HSE06@PBE run on SnHgBi4Te8, sheet finished: computed band gap = 0.6 eV